DFT results

Calculations on a substitutional Ni impurity at the Al site in YAG (Y₃Al₅O₁₂) (space group Ia-3d) (site 16a, first coordination shell 6 × O, average site–O distance 1.92 Å) with DFT-HSE06 yield a d_NN(Ni–O) at q = +1 of 1.88 Å, a Ni displacement from the ideal lattice site, charge state +1 of 0.00 Å, a d_NN(Ni–O) at q = 0 of 1.91 Å, a Ni displacement from the ideal lattice site, charge state 0 of 0.00 Å, a d_NN(Ni–O) at q = -1 of 2.07 Å and a Ni displacement from the ideal lattice site, charge state -1 of 0.00 Å.
Calculations on vacancy-assisted Zn migration in NiAl (space group Pm-3m) (replacing aluminum, with an aluminum-site vacancy as its partner) with PBEsol on r2SCAN geometries (remark: not checked against measurements) yield an impurity–vacancy binding energy (positive if attractive) of 0.07 eV.
With DD-RSH-CAM, we obtain for the P interstitial in ScAl₇N₈ (space group Cm) (chemically ordered alloy) (remark: the guest may have taken a host atom's site; this charge state isn't settled) a d_NN(P–N) at q = +5 of 1.65 Å and a d_NN(P–Al) at q = -3 of 2.21 Å.
Calculations on a C atom (in CH3; bonded to 3 H, and to Si of the surface; one of 2 alike) of reacted AlMe3 (split into CH3Al (on Co and Si) and 2 × CH3 (on Si)) on (111)-oriented CoSi₂ with a bare surface ending in the atomic planes Si, Co, Si (coverage 0.91 × 10¹⁴ cm⁻²) with r2SCAN ΔSCF on r2SCAN+rVV10 geometries (remark: not checked against measurements; other products may be lower) yield a C 1s core-electron binding energy shift (ΔCEBE) relative to C attached to 3 H and Al in an isolated Al(CH3)3 molecule, once the adsorbate-free surface's work function is added of -0.83 eV, an initial-state part of the C 1s shift (relative to C bonded to 3 H and Al in gaseous AlMe3, after adding the adsorbate-free surface's work function) of 1.72 eV and a final-state (screening) part of the C 1s shift (relative to C bonded to 3 H and Al in gaseous AlMe3, after adding the adsorbate-free surface's work function) of -2.55 eV.